BEEF-vdW on rev-vdW-DF2 geometries predicts that an ordered monolayer of the thiol C6HF5S (R-SH → RS* + ½ H2, R = pentafluorophenyl) on clean Ir(111) (2.62 molecules per square nanometre, with 1 in the computational cell) (remark: not checked against measurements; a thicker slab probably binds a little more strongly; a ring has leant over, and binds through its carbons) has a reaction energy per molecule (from the uncoated surface and the gas, negative if favourable) of -1.06 eV.